Calculated properties

Compound  Space group  System  Functional  Computed band-gap energy [eV]  experiment
tetragonal IrHg₂  P4/mmm, tetragonal  -  DFT (r2SCAN)  0.0  -
trigonal GaBP₂  P3m1, trigonal  -  PBEsol+D3  0.2  -
rutile ZnF₂  -  +2% isotropic strain within the (001) plane  DFT-PBEsol  3.4  unstrained ZnF2 (P42/mnm): band gap 7.0 eV
alpha-GeTe  -  +2.4% isotropic strain within the (0001) plane  DFT-PBEsol  0.3  unstrained GeTe (R3m): optical gap 0.5 eV
RuRh2Al3  P-3m1  -  DFT-PBEsol  0.0  -
tetragonal CdPbS₂  P4̄m2, tetragonal  -  HSE06@PBE  1.8  -
layered LiRhO2  R-3m  -  MS2  2.1  -
galena (PbS)  Fm-3m  -  DFT-PBEsol  0.2  band gap 0.42 eV (NaCl type)